Simulation summary

With r2SCAN+rVV10, we obtain for a LuRh3B(111) slab in Pm-3m, cubic a γ_surf of 2.62 J/m2.
Calculations on an Ag16Ga7B8AsS32(101) slab in I-4, tetragonal with r²SCAN yield a γ_surf of 0.40 J/m2.
With r²SCAN, we obtain for the (0001) surface of La8ZrTi7Sb8O48 in P312 a γ_surf of 1.23 J/m2.
Calculations on a BeGeN2(110) slab in Pna21, orthorhombic with r²SCAN (remark: may be polar) yield a γ_surf of 2.24 J/m2.
Calculations on a Sc2GeS(100) slab in I41/amd, tetragonal with r²SCAN yield a γ_surf of 0.78 J/m2.
Calculations on the (0001) surface of Bi2InSe4 in R-3m with optB88-vdW yield a γ_surf of 0.19 J/m2.
With r2SCAN+rVV10, we obtain for the (111) surface of Cd2Sn2SbP3 in C2 a γ_surf of 0.68 J/m2.
Calculations on the (100) surface of Fe4Ti2O9 in Cc with r²SCAN yield a γ_surf of 1.18 J/m2.